{"compound": "K2Rh2SeS3", "space_group": "Cm", "method": "HSE", "crystal density [g/cm3]": 4.587, "avg. NN distance rNN [Å]": 2.596, "a [Å]": 15.51, "unit-cell parameter b [Å]": 3.684, "unit-cell parameter c [Å]": 6.379, "∠(a, c) of the conventional cell [deg]": 114.2}
{"compound": "Ti2Co8CuNi", "space_group": "P-4m2", "method": "GGA-PBEsol", "crystal density [g/cm3]": 8.345, "avg. NN distance rNN [Å]": 2.413, "mean Cu–neighbor distance (16 nearest neighbors) [Å]": 2.733, "mean Ni–neighbor distance (16 nearest neighbors) [Å]": 2.713}
{"compound": "La₂Al₂SiGeO₁₀", "space_group": "C2", "method": "HSE", "crystal density [g/cm3]": 5.258, "avg. NN distance rNN [Å]": 1.797, "a [Å]": 6.646, "unit-cell parameter b [Å]": 8.832, "unit-cell parameter c [Å]": 6.826, "∠(a, c) of the conventional cell [deg]": 110.9}
{"compound": "BeZn₃Se₂S₂", "space_group": "Cmm2", "method": "HSE", "crystal density [g/cm3]": 4.452, "avg. NN distance rNN [Å]": 2.258, "a [Å]": 7.643, "unit-cell parameter b [Å]": 7.694, "unit-cell parameter c [Å]": 5.420, "mean Se–neighbor distance (4 nearest neighbors) [Å]": 2.392}
{"compound": "MnVFe₁₆Pd₆", "space_group": "Fmmm", "method": "GGA-PBEsol", "remark": "doubtful", "crystal density [g/cm3]": 9.145, "avg. NN distance rNN [Å]": 2.567, "a [Å]": 7.393, "unit-cell parameter b [Å]": 7.430, "unit-cell parameter c [Å]": 21.66, "mean Mn–neighbor distance (14 nearest neighbors) [Å]": 2.753}
{"compound": "ZnSnO₃", "space_group": "C2", "method": "HSE", "crystal density [g/cm3]": 4.586, "avg. NN distance rNN [Å]": 1.961, "mean Sn–neighbor distance (4 nearest neighbors) [Å]": 1.947}
{"compound": "Sn₆B₃O₉BrCl₂", "space_group": "R3", "method": "HSE", "crystal density [g/cm3]": 4.345, "avg. NN distance rNN [Å]": 1.883, "a [Å]": 8.424, "unit-cell parameter c [Å]": 19.39, "mean Br–neighbor distance (14 nearest neighbors) [Å]": 3.418, "mean Cl–neighbor distance (14 nearest neighbors) [Å]": 3.406}
{"compound": "ZrFePd₄", "space_group": "F4̄3m", "method": "r²SCAN", "crystal density [g/cm3]": 9.695, "avg. NN distance rNN [Å]": 2.732, "a [Å]": 7.321, "mean Pd–neighbor distance (6 nearest neighbors) [Å]": 2.588}
{"compound": "InSb₅Te₉", "space_group": "P31m", "method": "r2SCAN+D3(BJ)", "crystal density [g/cm3]": 6.290, "avg. NN distance rNN [Å]": 2.999, "a [Å]": 7.356, "unit-cell parameter c [Å]": 10.55, "mean Sb–neighbor distance (6 nearest neighbors) [Å]": 3.071, "mean In–neighbor distance (6 nearest neighbors) [Å]": 3.029}
{"compound": "Rh₂As₂TeSe", "space_group": "P2₁", "method": "HSE", "crystal density [g/cm3]": 8.418, "avg. NN distance rNN [Å]": 2.475, "a [Å]": 6.051, "unit-cell parameter b [Å]": 6.054, "unit-cell parameter c [Å]": 6.055, "∠(a, c) of the conventional cell [deg]": 90.80}
{"compound": "Mg₂Cd₃Hg₃Se₂Te₆", "space_group": "P1", "method": "r²SCAN", "crystal density [g/cm3]": 5.938, "avg. NN distance rNN [Å]": 2.736, "a [Å]": 8.729, "unit-cell parameter b [Å]": 8.730, "unit-cell parameter c [Å]": 9.084, "mean Cd–neighbor distance (4 nearest neighbors) [Å]": 2.790}
{"compound": "ZnGeSbAs", "space_group": "I2₁2₁2₁", "method": "GGA-PBEsol", "crystal density [g/cm3]": 5.506, "avg. NN distance rNN [Å]": 2.504, "a [Å]": 5.856, "unit-cell parameter b [Å]": 5.896, "unit-cell parameter c [Å]": 11.69, "mean As–neighbor distance (4 nearest neighbors) [Å]": 2.477}